First-principles data

Q: What does PBEsol ΔSCF on r²SCAN+rVV10 geometries give for a surface Mg atom (bonded to 5 O, and to F of the adsorbate; 0.1 Å above the adsorbate-free surface's top heavy atom; one of 4 alike) beside the adsorbed product of the step WF6 → WF5* + F* on clean MgO(100) surface (surface coverage 0.71 nm⁻²) (remark: its lab check passed, but had no case like this; its calibration, in a metal, may not carry over; the product may have lower forms)?
A: The Mg 2p3/2 core ionization energy (relative to the vacuum level of the surface with no adsorbate, calibrated using one experimental peak) is 53.66 eV.

Q: What does rev-vdW-DF2 give for the sublimation Sr2(iPr-guan)4(s) → Sr2(iPr-guan)4(g) (molecular crystal, sp. gr. P-1, Z(primitive) = 2) (remark: this method missed its lab check on differences between like compounds; this functional's sublimation energies depend on the pseudopotentials)?
A: The magnitude of the static lattice energy (vibrations neglected) is 196.6 kJ mol⁻¹, the enthalpy of sublimation at 298 K, estimated as the static sublimation energy minus 2RT is 191.6 kJ mol⁻¹, the rigid-molecule static sublimation energy (in-crystal molecular geometry) is 212.9 kJ mol⁻¹ and the ΔE_relax (isolated molecule, crystal geometry → optimized geometry) is -16.3 kJ mol⁻¹.

Q: What does harmonic transition-state theory on optB88-vdW//rev-vdW-DF2 give for the reaction Rh(hfac)(CO)2* + H* → Rh(CO)2* + Hhfac* on Rh(111) precovered with 7.6 H per nm² (1.57 nm² cell, Hhfac: hexafluoroacetylacetone (enol), hfac: hexafluoroacetylacetonate) (remark: the same calculation in rev-vdW-DF2 missed its lab check on clean surfaces' barriers; the barrier may be too low, as DFT didn't follow the whole path; DFT didn't follow the whole path; may be too fast, as any rise to the separated fragments isn't counted)?
A: The log10 k_fwd (s⁻¹ per site, unit coverages) at 200 °C is 1.5, the log10 k_fwd (s⁻¹ per site, unit coverages) at 300 °C is 3.7 and the log10 k_fwd (s⁻¹ per site, unit coverages) at 400 °C is 5.2.

Task: estimate the transition-state theory on HSE06-D3(BJ)//r²SCAN+rVV10 with a ωB97M-V cluster correction result for the reaction Si-N-H* + Ti(NMe2)4 → Si-N-Ti(NMe2)3* + HNMe2 (next cycle's ligand exchange; following N-H* + SiCl4 → N-SiCl3* + HCl and then N-SiCl3* + NH3 → N-SiCl2(NH2)* + HCl and then N-SiCl2(NH2)* + NH3 → N-SiCl(NH2)2* + HCl and then N-SiCl(NH2)2* + NH3 → N-Si(NH2)3* + HCl; the grafted Si is bonded to one NH of the surface) on β-Si3N4(0001) surface with 6.0 NH2/nm² and 6.0 NH/nm² (1.50 nm² surface cell) (remark: r2SCAN+rVV10 missed its lab check on barriers).
Answer: log10 of the rate constant (s⁻¹) for reaction from the adsorbed state at 100 °C 2.5, log10 of the rate constant (s⁻¹) for reaction from the adsorbed state at 200 °C 4.5, log10 of the rate constant (s⁻¹) for reaction from the adsorbed state at 300 °C 5.8 and log10 of the rate constant (s⁻¹) for reaction from the adsorbed state at 400 °C 6.7

Task: estimate the r2SCAN result for a Na dopant on an Al site (Na_Al) in sapphire (Al2O3) (spin state with total moment 1 μB for defect charge -1 and 0 μB for defect charge -2) (remark: less sure for a partly filled level; such barriers missed their lab check, and real ones can be far lower).
Answer: non-radiative hole-capture barrier by Marcus theory, starting from charge state -2 0.04 eV

Task: estimate the RPBE//r²SCAN+rVV10 result for the reaction C (second layer) + Si (top layer) → C (top layer) + Si (second layer) (direct exchange between the top two layers; the two bonded atoms swap places directly, with no adatom or vacancy to help) on Cl-passivated Si(001)-(2×1) with −1.5% biaxial in-plane strain (surface cell area 2.29 nm²) (remark: not checked against measurements).
Answer: barrier of the reverse reaction, largest rise from a local minimum to a saddle point 2.07 eV

Q: What does PBE0-D3(BJ)//ωB97X-D3(BJ) give for the gas-phase reaction Ru(EtCp)(dmpd) + Si(NH2)4 → Ru(dmpd)(NH2) + Si(NH2)3(cyclo[C(CH2CH3)CHCHCHCH]) (second reactant: a molecular model of an amino group; surface modeled: silicon nitride; dmpd: 2,4-dimethylpentadienyl) (remark: not checked against measurements; another of the model's groups binds in the highest saddle, which may lie too low; a lower saddle may exist)?
A: The 298 K enthalpy of the transition structure for elementary step 1 of 2 on the singlet PES relative to infinitely separated reactants is 179.8 kJ mol⁻¹.

Task: estimate the HSE06 ΔSCF on r²SCAN+rVV10 geometries result for an N atom (in C6H18N3Sn; bonded to 2 C and Sn; one of 3 alike) of the adsorbed product of the step O-H* + Sn(NMe2)4 → O-Sn(NMe2)3* + HNMe2 on OH- and H-passivated Si(100)-2×1 (one of each per dimer, OH lining one side of the row and H the other) (surface coverage 0.85 nm⁻²) (remark: its lab check passed, but had no case like this; the surface is metastable, as it has a lower form; the product may have lower forms).
Answer: N 1s core ionization energy (relative to the vacuum level of the surface with no adsorbate, calibrated using one experimental peak) 403.31 eV

Q: What does PBE0-D3(BJ)/SMD//B3LYP-D4 with 12 explicit outer waters give for aqueous [GeF2(OH)2(H2O)2] + 2 H⁺ + 2 e⁻ ⇌ [GeF2(H2O)] + 3 H2O (remark: the method's mean absolute error on like measurements is 0.19 V)?
A: The E⁰ vs. standard hydrogen electrode is -0.05 V.

Q: What does r²SCAN with half a core hole give for an O atom (neighbours Zn at 1.96 Å (which has 4 O), Zn at 1.99 Å (4 O), Zn at 2.00 Å (4 O), In at 2.12 Å (5 O)) in a-InZnO (In:Zn = 1:5) (pristine, quenched model 5, 1 eV broadening, energies calibrated against the measured ZnO peak) (remark: such values missed their lab check; a learned potential made the glass)?
A: The O K-edge absorption threshold (taken at a cross-section of 0.25 Mb) is 531.56 eV, the centre of gravity of the oxygen K-edge X-ray absorption spectrum over 528–548 eV is 538.95 eV, the position of the 1st of 3 absorption peaks at the O K edge is 534.1 eV, the O K-edge absorption peak energy (2nd of 3 peaks) is 535.5 eV and the O K-edge absorption peak energy (3rd of 3 peaks) is 539.3 eV.

Task: estimate the r2SCAN result for Si_C near the nitrided SiO2/4H-SiC(11-20) heterointerface (2.1 Å into the 4H-SiC from interface 2, at a site bonded to 4 Si, Fermi level at the VBM of 4H-SiC, against Si and graphite) (remark: one site in one model; not checked against measurements).
Answer: E_f (q = +2) 4.81 eV, E_f (q = +1) 4.29 eV and E_f (q = 0) 4.29 eV

Q: What does r²SCAN ΔSCF give for a Ga atom (neighbours O at 1.93, 2.01, 2.05, 2.09 and 2.28 Å; H at 1.54 Å; nearest metal Ga at 3.02 Å; 1.54 Å from the defect) at interstitial H (charge -1; as H on metal; nearest metals Ga at 1.5 Å, Ga at 2.5 Å, Ga at 2.7 Å, In at 2.9 Å and In at 3.2 Å) in amorphous In-Ga-Zn oxide (In:Ga:Zn = 2:3:1) (remark: not checked against measurements; a learned potential made the glass; usually not the lowest form at this charge; without the cell's charged background, about 0.2 eV higher per unit of positive charge)?
A: The XPS chemical shift ΔEb of the Ga 2p level relative to its mean in the defect-free film is -0.85 eV.

Task: estimate the r²SCAN+rVV10 result for a free-standing (-111) slab of monoclinic (P21/c) ZrO2 with 6 cation layers (Zr-site Ga doping in the second metal layer, 2 Ga and 1 vacant O site per 44 Å² of film, uncapped) (remark: this method missed its lab check).
Answer: segregation energy per Ga atom from the film center, negative if favored -0.302 eV per Ga

Task: estimate the rev-vdW-DF2 result for the splitting of surface-bound SiH2CH3 into surface-bound SiHCH3 and one hydrogen adatom on the molybdenum/silicon-terminated (110) face of tetragonal MoSi2 (remark: not checked against measurements).
Answer: reaction energy relative to isolated adsorbed species, without coadsorbate interactions -0.30 eV

Q: What does r2SCAN give for an O atom (bonded to 1 Ga and 3 Zn; 2.82 Å from the defect) at an O vacancy (charge 0; the missing O was bonded to 2 Ga and 1 Zn; nearest metals Ga at 1.5 Å, Ga at 1.5 Å, Zn at 2.1 Å, Zn at 3.0 Å and Zn at 3.4 Å) in a-GaZnO (Ga:Zn = 1:5) (remark: such values missed their lab check; a learned potential made the glass)?
A: The ¹⁷O QCC (C_Q) is -3.15 MHz and the η (EFG) is 0.51.

Task: estimate the RPBE result for an isolated Ga adatom on Cu(111) (remark: the same calculation in r2SCAN+rVV10 missed its lab check on barriers).
Answer: surface migration energy by the hopping mechanism, easiest direction 0.038 eV

Q: What does DLPNO-CCSD(T)/CBS//B3LYP-D4 plus ωB97M-V/SMD solvation give for the aqueous cleavage of the Si-Si bond of SiH3-SiH3 (a cluster model of silicon) by water (4 further explicit waters, in pure water, associative path) (remark: this method missed its lab check; the change with temperature is unreliable)?
A: The decadic logarithm of the Eyring–Polanyi rate per bond in s⁻¹ at 80 °C in neat water is -9.6 and the decadic logarithm of the Eyring–Polanyi rate per bond in s⁻¹ at 160 °C in neat water is -6.9.

Q: What does PBEsol on r²SCAN+rVV10 geometries give for a Pca2_1 ZrO2 (100) slab in vacuum (6 cation layers) (polar axis [001], no adsorbates) (remark: not checked against measurements; it may have no barrier to the lower form; only metastable)?
A: The specific surface energy (mean of both faces) is 1.5 J/m2, the ΔE vs. bulk monoclinic (P21/c) is 442.3 meV per cation and the absolute difference in E_vac between the top and bottom surfaces is 0.00 eV.

Q: What does HSE06 on r²SCAN geometries give for an In atom (neighbours O at 2.13, 2.14 and 2.32 Å; nearest metal Zn at 2.88 Å; 2.36 Å from the defect) with the most spin in its sphere at an O vacancy holding one H (charge 0; as H on metal; the missing O was bonded to 3 In and 1 Zn; nearest metals Zn at 1.8 Å, In at 2.2 Å, In at 2.4 Å, In at 2.4 Å and Ga at 3.7 Å) in non-crystalline InGaZnO4 (remark: a learned potential made the glass; it may ionize in a larger cell; this form is never the stable one in HSE06)?
A: The s contribution to the local spin moment in the PAW sphere is 0.232 electrons, the l = 1 projected spin population in the atom's PAW augmentation sphere is 0.054 electrons and the d spin density integrated over the atom's PAW sphere is 0.001 electrons.

Q: What does r²SCAN ΔSCF on r²SCAN+rVV10 geometries give for a surface Hf atom (bonded to 5 O, and to Cl of the adsorbate; 0.6 Å below the adsorbate-free surface's top heavy atom) beside intact adsorbed HfCl4 on bare monoclinic HfO2(001) (coverage 0.95 per nm²) (remark: its lab check passed, but had no case like this; the surface is metastable, as it has a lower form; partly dissociated, with a bond stretched by over 18%; a bond of the surface opens; less sure for a transition metal in a compound)?
A: The hafnium 4f7/2 core-electron binding energy shift (ΔCEBE) from the same level in the substrate is 0.21 eV, the initial-state contribution to the substrate-referenced hafnium 4f7/2 binding-energy shift is 0.11 eV and the final-state contribution to the Hf 4f7/2 core-level shift relative to the substrate peak is 0.10 eV.

Q: What does r2SCAN give for a Zn atom (bonded to 3 O and 1 H; to 4 O without the defect; 1.77 Å from the defect) at an O vacancy holding one H (charge +1; as H on metal; the missing O was bonded to 1 Ga and 3 Zn; nearest metals Ga at 1.7 Å, Zn at 2.0 Å, Zn at 2.1 Å, Zn at 2.6 Å and Zn at 3.4 Å) in a-In–Ga–Zn–O with cation ratio In:Ga:Zn = 1:3:6 (remark: not checked against measurements; a learned potential made the glass; without the cell's charged background, about 0.2 eV higher per unit of positive charge; with the core hole its sign may differ)?
A: The initial-state ΔBE(Zn 1s) vs. the Zn mean in the defect-free film is 0.85 eV and the initial-state contribution to the Zn 1s binding energy shift, referenced to the same atom with no defect present is 0.82 eV.

Task: estimate the DLPNO-CCSD(T)/CBS//B3LYP-D4 plus ωB97M-V/SMD solvation result for the aqueous reaction of two HF cleaving the Si-C bond of the SiC-or-SiCO cluster model SiF3-CH2SiH3 (associative route in 1 M pre-associated etchant with 3 extra explicit solvent waters) (remark: this method missed its lab check).
Answer: maximum Gibbs energy rise from the reactants or any minimum to a later transition state at 25 °C 153.0 kJ mol⁻¹ and base-10 logarithm of the per-bond Eyring rate in s⁻¹ at 25 °C and a pre-associated etchant concentration of 1 mol L⁻¹ -14.0

Q: What does r²SCAN+rVV10 give for the band of the bend of OH bonded to Hf and Si (one mode per cell) at the reacting site before the step O-H* + O-HfI3* → (O)2HfI2* + HI (earlier: HfI4 binds at O-H and loses I as HI) on amorphous SiO2 with 4.1 OH/nm² (1.5 nm² supercell) (remark: such values missed their lab check in r2SCAN+rVV10; one small patch, and a learned potential made the glass)?
A: The harm. freq. is 1226 1/cm.

Q: What does r²SCAN with a full core hole give for an O atom (neighbours Ga at 1.87 Å (which has 5 O), Zn at 1.93 Å (4 O), Zn at 2.00 Å (3 O); 3.2 Å from the defect) at an O vacancy (charge 0; the missing O was bonded to 1 Ga and 3 Zn; nearest metals Zn at 1.6 Å, Zn at 1.6 Å, Zn at 1.9 Å, Ga at 2.2 Å and Ga at 3.2 Å) in a-GaZnO (Ga:Zn = 1:1) (remark: such values missed their lab check; a learned potential made the glass)?
A: The E_onset(with defect) − E_onset(without defect) for the same atom's O K-edge absorption is -0.45 eV and the centre-of-gravity shift of the O K-edge absorption spectrum with respect to the same atom in the defect-free cell is 0.14 eV.